{"compound": "K1 O1 Tl1", "space_group": "No. 12", "system": "(010) face, 7.2 Å slab", "method": "DFT (LDA)", "remark": "doubtful: it includes the strain energy of another functional's geometry", "surface formation energy [J m⁻²]": 0.35}
{"compound": "La1 Mg1 Rh1 Si2", "space_group": "No. 119", "system": "(100) face, 6.2 Å slab", "method": "HISS", "remark": "doubtful: it includes the strain energy of another functional's geometry", "surface formation energy [J m⁻²]": 1.59}
{"compound": "ZrF4 (zirconium(IV) fluoride)", "space_group": "No. 14", "system": "(001) face, 7.7 Å slab", "method": "DFT-PBEsol", "surface formation energy [J m⁻²]": 0.53}
{"compound": "Mg1 Pd2 Zr1", "space_group": "No. 225", "system": "(110) face, 6.9 Å slab", "method": "mBEEF", "surface formation energy [J m⁻²]": 1.34}
{"compound": "Ba2N (dibarium nitride)", "space_group": "No. 166", "system": "(11-20) face, 5.9 Å slab", "method": "PET-OMat-S (machine-learned potential)", "surface formation energy [J m⁻²]": 0.26}
{"compound": "ordered In2S1.5Se1.5", "space_group": "No. 5", "system": "(100) face, 14.7 Å slab", "method": "DFT-r2SCAN", "surface formation energy [J m⁻²]": 0.39}
{"compound": "wolframite-type scandium orthotantalate", "system": "(110) face, 3.7 Å slab", "method": "DFT (LDA)", "remark": "doubtful: it includes the strain energy of another functional's geometry", "surface formation energy [J m⁻²]": 1.40}
{"compound": "Cd1 Sn1 Te4 Zn2", "space_group": "No. 82", "system": "(100) face, 9.8 Å slab", "method": "r2SCAN+rVV10", "surface formation energy [J m⁻²]": 0.38}
{"compound": "Co3 V1 Zr2", "space_group": "No. 194", "system": "(10-10) face, 4.3 Å slab", "method": "DFT-PBEsol", "surface formation energy [J m⁻²]": 2.51}
{"compound": "rhombohedral holmium oxide fluoride", "system": "(0001) face, 6.3 Å slab", "method": "SevenNet-l3i5 (machine-learned potential)", "surface formation energy [J m⁻²]": 1.04}
{"compound": "Ag2 Ba1 Pd1", "space_group": "No. 166", "system": "(11-20) face, 4.6 Å slab", "method": "DFT (LDA)", "remark": "doubtful: it includes the strain energy of another functional's geometry", "surface formation energy [J m⁻²]": 1.07}
{"compound": "Pt4 V1", "space_group": "No. 87", "system": "(100) face, 9.2 Å slab", "method": "DFT-HSE06", "remark": "doubtful: it includes the strain energy of another functional's geometry", "surface formation energy [J m⁻²]": 2.34}
{"compound": "K2UO4 (potassium monouranate)", "space_group": "No. 139", "system": "(001) face, 19.8 Å slab", "method": "DFT-r2SCAN", "surface formation energy [J m⁻²]": 0.23}
{"compound": "Ca1 La5", "space_group": "No. 123", "system": "(110) face, 5.1 Å slab", "method": "HSEsol", "remark": "doubtful: it includes the strain energy of another functional's geometry", "surface formation energy [J m⁻²]": 0.72}
{"compound": "Ag1 Au2 Cu1 Sn2", "space_group": "No. 67", "system": "(110) face, 5.3 Å slab", "method": "PET-OMat-S (machine-learned potential)", "surface formation energy [J m⁻²]": 0.50}
{"compound": "Cd3Hg2Se5", "space_group": "R3m", "system": "(11-20) surface, 8.6 Å film", "method": "DFT-HSE06", "surface formation energy [J m⁻²]": 0.24}